Computed values

According to r2SCAN, the tetragonal Ag1 Ba2 O4 Sc1 (102) surface in P4/mmm has a surface energy of 0.93 J/m2.
At the r2SCAN level, the (100) surface of TaNb6Au in Pm-3 shows a surface energy of 2.39 J/m2.